Computed values

| compound | symmetry | case | functional | binding energy of one added He atom [eV] | volume that one added He atom takes up [Å³] | change of the cell's net moment with one He atom added [μB] |
|---|---|---|---|---|---|---|
| hexagonal Hf2AuN | P6_3/mmc, no. 194 | interstitial He atom (He_i) | r2SCAN | -2.78 | 5.4 | 0.00 |
| rhombohedral Sc2AsS | R-3m, no. 166 | interstitial He atom (He_i) | r2SCAN | -2.23 | 9.1 | 0.00 |
| trigonal In2Al4O9 | P-3c1, no. 165 | interstitial He atom (He_i) | r2SCAN | -1.78 | 3.2 | 0.00 |
| orthorhombic Pt5In | Cmmm, no. 65 | interstitial He atom (He_i) | r2SCAN | -4.27 | 10.5 | 0.00 |
| rhombohedral Sc4HfN4 | R-3m, no. 166 | interstitial He atom (He_i) | r2SCAN | -1.93 | 3.6 | 0.00 |
| hexagonal Ni2Si3 | P6_3/mmc, no. 194 | interstitial He atom (He_i) | r2SCAN | -2.09 | 4.0 | 0.00 |
| hexagonal ZnTi4N3 | P6_3/mmc, no. 194 | interstitial He atom (He_i) | r2SCAN | -1.44 | 4.1 | 0.00 |
| orthorhombic La4Ni3Rh | Pmm2, no. 25 | interstitial He atom (He_i) | r2SCAN | -1.13 | 8.1 | 0.00 |
| rhombohedral MgB9N | R-3m, no. 166 | interstitial He atom (He_i) | r2SCAN | -2.08 | 4.7 | 0.00 |
| monoclinic HfZr5N5 | C2/m, no. 12 | interstitial He atom (He_i) | r2SCAN | -3.04 | 3.7 | 0.00 |
| Zr3GeN2 | P63/mmc | interstitial He | r2SCAN | -2.95 | 6.2 | 0.00 |
| V2GaC MAX phase | - | interstitial He atom (He_i) | r2SCAN | -3.80 | 9.1 | 0.70 |
| Sc3CS2 | Immm | interstitial He | r2SCAN | -2.55 | 8.6 | 0.00 |
| monoclinic Sc5HfN4 | C2/m, no. 12 | interstitial He atom (He_i) | r2SCAN | -1.99 | 3.9 | 0.00 |
| rhombohedral Ta6Al7 | R-3m, no. 166 | interstitial He atom (He_i) | r2SCAN | -3.87 | 9.6 | 0.00 |
| rhombohedral VMo2C2 | R-3m, no. 166 | interstitial He atom (He_i) | r2SCAN | -4.44 | 6.7 | 0.00 |